r2SCAN predicts that InS2Zr (P6_3/mmc) has a mass per unit volume of 4.73 g/cm^3, an E_coh per atom of 4.79 eV per atom and an electronic density of states at the Fermi level N(EF) of 0.52 per eV per atom.
r2SCAN predicts that Zr3V2GaAl3 (P63/mcm) has a mass per unit volume of 5.41 g/cm^3, an energy relative to competing phases of 141 meV per atom, an E_coh per atom of 4.82 eV per atom and an electronic density of states at the Fermi level N(EF) of 0.58 per eV per atom.